{"formula": "Mg2CaSr7Ba2", "sg": "I4mm", "xc": "MACE-MPA-0 (machine-learned potential)", "Hill shear modulus [GPa]": 8.30, "polycrystalline Young's modulus (Hill) [GPa]": 20.74, "maximum phonon frequency at Γ (simulation cell) [cm⁻¹]": 155.4, "mixing energy relative to BaCa4Mg and BaSr4Mg in the P4/mmm structure [meV per atom]": 2.764, "Poisson's ratio (Hill)": 0.250, "longitudinal wave velocity of the polycrystalline aggregate [km/s]": 3.004}
{"formula": "Ag3CaSi2", "sg": "P6/mmm", "xc": "PET-OMat-S (machine-learned potential)", "Hill shear modulus [GPa]": 23.98, "polycrystalline Young's modulus (Hill) [GPa]": 64.95, "elastic stiffness constant C11 [GPa]": 107.8, "elastic stiffness constant C12 [GPa]": 59.77, "elastic stiffness constant C13 [GPa]": 45.09, "elastic stiffness constant C33 [GPa]": 157.1}